formula & space group & system & theory & defect formation enthalpy ΔH$_{f}$ [eV] \\
\hline
La$_{2}$FeGaO$_{6}$ & P2$_{1}$/c, #14 & neutral O vacancy defect, O-rich growth conditions & r²SCAN+U & 4.87 \\
YSb$_{3}$S$_{6}$ & P2$_{1}$/m, #11 & neutral Sb vacancy defect, Sb-rich growth conditions & r²SCAN+rVV10 & 2.31 \\
Ti$_{3}$SnO$_{8}$ & P2, #3 & neutral O vacancy defect, O-rich growth conditions & DFT-r2SCAN & 4.00 \\
Sr$_{2}$PdCu & P2$_{1}$/m, #11 & neutral Sr vacancy defect, Sr-rich growth conditions & r²SCAN+rVV10 & 2.21 \\
zinc-blende cadmium(II) sulfide & F$\bar{4}$3m, #216 & neutral S vacancy defect, S-rich growth conditions & DFT-r2SCAN & 3.04 \\
Mn$_{2}$Ni$_{5}$Si & P4/mmm, #123 & neutral Mn vacancy defect, Mn-rich growth conditions & DFT-r2SCAN & 1.83 \\
RbInH$_{2}$ & Cmcm, #63 & neutral In vacancy defect, In-rich growth conditions & r²SCAN+rVV10 & 1.67 \\
MgNiSnO$_{4}$ & Imma, #74 & neutral O vacancy defect, O-rich growth conditions & DFT-r2SCAN & 4.56 \\